Simulation summary

formula & space group & functional & E$_{hull}$ [meV atom⁻¹] & cohesive energy (E$_{coh}$) [eV atom⁻¹] & density [g/cc] & formation energy with SOC [eV atom⁻¹] \\
\hline
KNpO$_{4}$Rb & I4mm & r²SCAN & 4 & 5.19 & 5.59 & -2.745 \\